DFT results

LaAu2Zn4 (P4_2/mnm, no. 136) / r²SCAN / interband contribution to ε_2 at 3 eV: 13 / interband contribution to ε_2 at 5 eV: 4.5